Calculated properties

Calculations on an O atom (bonded to 2 In and 1 Ga; 2.62 Å from the defect) at an O vacancy holding one H (charge -1; as H on metal; the missing O was bonded to 1 In and 3 Ga; nearest metals Ga at 2.0 Å, Ga at 2.2 Å, Ga at 2.5 Å, In at 2.5 Å and In at 2.9 Å) in InGaZnO₄ (amorphous) with r2SCAN meta-GGA (remark: such values missed their lab check; a learned potential made the glass; metals trap two of the electrons, and in HSE06 such forms are almost never as stable as charge +1) yield a ¹⁷O quadrupolar coupling constant C_Q of 6.04 MHz and a quadrupole asymmetry parameter η of 0.46.